DFT results

Compound; Symmetry; Case; Functional; off-diagonal share of the lattice thermal conductivity at 300 K in an MLIP-based BTE calculation [%]; 4ph share of the total scattering rate of heat-carrying phonons at 300 K (phonon BTE with an ML potential) [%]; Λ_50 at 300 K (phonon BTE, MLIP) [nm]; MLIP lattice thermal conductivity in the a direction at 300 K from the phonon BTE [W/m·K]; b-axis lattice thermal conductivity at 300 K (machine-learned interatomic potential, phonon BTE) [W/m·K]; c-axis lattice thermal conductivity at 300 K from the Boltzmann transport equation with a machine-learned potential [W/m·K]
Ag4Ni2Te2O9; P1; temperature: 300; Boltzmann equation in PET-OMat, on a structure that the potential relaxed and DFT didn't; 15.14; 12.9; 8.7; 1.99; 2.05; 0.73
BiCuO2; Pbca; temperature: 300; Boltzmann equation in PET-MAD, on a structure that the potential relaxed and DFT didn't; 16.52; 9.8; 13.4; 1.43; 1.57; 1.87
SrAs; P-62m; temperature: 300, grain: 50; Boltzmann equation in PET-MAD, on a structure that the potential relaxed and DFT didn't; 6.49; 6.9; 21.7; 3.36; 3.36; 3.56
BaSrScGaO5; Cm; temperature: 300; Boltzmann equation in PET-MAD, on a structure that the potential relaxed and DFT didn't; 35.11; 14.6; 2.4; 1.79; 1.36; 1.82